Calculated properties

When a carbon–hydrogen defect pair (C$_{\mathrm{Si}}$–H$_{\mathrm{i}}$) in zinc-blende GeSi (chemically ordered alloy, defect charge 0, point group C_3v) is calculated with HSE06 at r2SCAN's lattice, the H–C bond length at the defect (64-site supercell, single k-point) is 1.105 angstrom.